First-principles data

Compound, System, Method, Remark, Defect-induced band shift relative to the Fermi level in cation plane 7 [eV], Defect-induced band shift relative to the Fermi level in cation plane 8 [eV]
(0001)-oriented wurtzite AlN between shorted (111)-oriented aluminum electrodes, "8 cation planes thick, fcc Al strained to fit the film, abrupt single-domain model, polarized from bottom to top, with one N vacancy in the outermost layer at the top interface, one per 58 Å², neutral cell, planes counted from the interface that the polarization points away from", r2SCAN+rVV10, not checked against measurements; an electrode reconstructed, -0.15, -0.18
short-circuited TiN(111)/Hf0.5Zr0.5O2(001)/TiN(111) capacitor with a polar Pca2_1 film and Ti-terminated electrodes, "8 cation planes thick, ordered alloy, rock-salt TiN strained to fit the film, abrupt single-domain model, polarization counted from cubic fluorite, polarized from bottom to top, with one added O atom between cation planes 7 and 8 from the bottom, one per 79 Å², neutral cell, planes counted from the interface that the polarization points away from", r2SCAN+rVV10, not checked against measurements; the added atom left the layer that it was put in; the film became distorted at an interface, -0.12, -0.03